DFT results

Crystal, Case, Method, Remark, Isotropic hyperfine parameter a for In-115 [MHz], ¹¹⁵In hyperfine interaction along the principal axis of weakest coupling [MHz], A_mid(¹¹⁵In) (hyperfine principal value of intermediate magnitude) [MHz], Largest-magnitude principal value of the ¹¹⁵In hyperfine tensor [MHz]
reduced-density amorphous InGaZnO4 (ρ = 4.75 g cm⁻³), "In atom (neighbours O at 2.05, 2.07, 2.10, 2.21 and 2.23 Å; nearest metal Ga at 2.91 Å; 3.51 Å from the defect) at interstitial H (charge 0; as H on metal; nearest metals Zn at 1.6 Å, In at 2.1 Å, Zn at 3.2 Å, In at 3.5 Å and Ga at 3.6 Å)", DFT (r2SCAN), a learned potential made the glass; the structure isn't a minimum in HSE06; this method's Ga and In couplings were 30 to 70% too small in two measured radicals; the isotropic part lacks core polarization; this form is never the stable one in HSE06, -40.8, -39.7, -40.3, -42.4